DFT results

* transition state of the gas-phase silylation Ir(CH2CHCHCH2)Cp + SiH4 → Ir(CH2CHCHCH2)(SiH3) + CpH, singlet path, step 1 of 2: ωB97X-D3(BJ) hydrogen–carbon distance for the bond that the reaction forms 2.63 Å, Mayer bond index of the H-C bond that the reaction creates 0.00
* gas-phase reaction Hf(MeCp)2(CH3)2 + HOSiH2OSiH2OH → Hf(OSiH2OSiH2OH)(MeCp)(CH3)2 + MeCpH, second reactant: a molecular model of a pair of neighbouring silanols; surface modeled: silica; MeCpH: 1-methylcyclopentadiene: ωB97X-D3(BJ) H-C distance (new bond, second product) 1.11 Å, Mayer bond order of the second product's new hydrogen–carbon bond 0.92
* the reactant complex of the gas-phase reaction HfCp2Cl2 + SiH3NHSiH3 → Hf(N(SiH3)2)CpCl2 + CpH, singlet; second reactant: a molecular model of an imide bridge; surface modeled: silicon nitride: ωB97X-D3(BJ) hydrogen–carbon distance for the bond that the reaction forms 3.41 Å, Mayer bond index of the H-C bond that the reaction creates 0.00
* saddle point for Al(CH3)3 + B(OH)(OSiH3)2 → Al(OB(OSiH3)2)(CH3)2 + CH4 on the gas-phase potential energy surface, singlet path; second reactant: a molecular model of boron's hydroxyl; surface modeled: silica: ωB97X-D3(BJ) r_H–C (forming bond) 1.52 Å, Mayer bond order between the bond-forming H and C atoms 0.38
* TS of the protolysis Rh(CH2CHCH2)3(g) + CH3CH(CH3)OH(g) → Rh(CH3CH(CH3)O)(CH2CHCH2)2(g) + CH3CHCH2(g), singlet path: ωB97X-D3(BJ) r_H–C (forming bond) 1.35 Å, Mayer bond order between the bond-forming H and C atoms 0.58
* product complex of the gas-phase protolysis Ir(C2H4)2Cp + HI → Ir(C2H4)2I + CpH, singlet: ωB97X-D3(BJ) hydrogen–carbon distance for the bond that the reaction forms 1.10 Å, Mayer bond index of the H-C bond that the reaction creates 0.95
* reactant complex of the gas-phase protolysis Ir(C2H4)2Cp + HI → Ir(C2H4)2I + CpH, singlet: ωB97X-D3(BJ) hydrogen–carbon distance for the bond that the reaction forms 2.80 Å, Mayer bond index of the H-C bond that the reaction creates 0.00
* gas-phase reaction HfCpCl3 + Si(OOH)(OSiH3)3 → Hf(OOSi(OSiH3)3)Cl3 + CpH, second reactant: a molecular model of a hydroperoxide; surface modeled: silica: ωB97X-D3(BJ) H-C distance (new bond, second product) 1.11 Å, Mayer bond order of the second product's new hydrogen–carbon bond 0.92
* the transition state of the gas-phase protolysis MoH2Cp2 + HI → MoH2CpI + CpH, singlet path: ωB97X-D3(BJ) r_H–C (forming bond) 1.14 Å, Mayer bond order between the bond-forming H and C atoms 0.81
* entrance-channel complex of the gas-phase MoO2I2 + HCHO → Mo(HCOO)(OH)I2 addition, singlet: ωB97X-D3(BJ) r_H–C (bond cleaved in the reaction) 1.11 Å, Mayer bond order (MBO) of the H–C bond cleaved during the reaction 0.93, hydrogen–oxygen distance for the bond that the reaction forms 2.42 Å, Mayer bond index of the H-O bond that the reaction creates 0.00, carbon–oxygen distance for the bond that the reaction forms 4.99 Å, Mayer bond index of the C-O bond that the reaction creates 0.00
* complex between the products RhI(CO)2 and CH3CHCH2 of the gas-phase Rh(CH2CHCH2)(CO)2 + HI protolysis, singlet: ωB97X-D3(BJ) hydrogen–carbon distance for the bond that the reaction forms 1.10 Å, Mayer bond index of the H-C bond that the reaction creates 0.96
* transition state of the gas-phase reaction Hf(N(CH3)2)3Cp + HOSiH2OSiH2OH → Hf(OSiH2OSiH2OH)(N(CH3)2)3 + CpH, singlet path; second reactant: a molecular model of a pair of neighbouring silanols; surface modeled: silica: ωB97X-D3(BJ) (remark: another of the model's groups binds in the highest saddle, which may lie too low) r_H–C (forming bond) 1.43 Å, Mayer bond order between the bond-forming H and C atoms 0.46